Simulation summary

reactant-complex minimum on the gas-phase potential energy surface for the protolysis HfI₄ + CH₃CH(CH₃)OH → Hf(CH₃CH(CH₃)O)I3 + HI, S = 0; ωB97X-D3(BJ); r(H–I) for the bond made in the reaction 2.77 Å; H-I MBO (bond formed on reaction) 0.04
entrance-channel complex of the gas-phase CuI + SiHCl₃ → Cu(SiCl₃) + HI silylation, S = 0; ωB97X-D3(BJ); r(H–I) for the bond made in the reaction 4.29 Å; H-I MBO (bond formed on reaction) 0.00